First-principles data

At the r2SCAN level, CsCl-type PdIn (remark: metallic, and in good metals electrons carry most of the heat) shows an electronic thermal conductivity by Wiedemann Franz at 300 K of 71.00 W/(m K), a Debye mean of the sound speeds of 2.02 km/s, a highest sound speed in any direction of 4.47 km/s, a lowest sound speed in any direction of 1.25 km/s, an acoustic impedance of a polycrystal of 43.6 MRayl and a least lattice thermal conductivity at 300 K by Cahill's model of 0.61 W/(m K).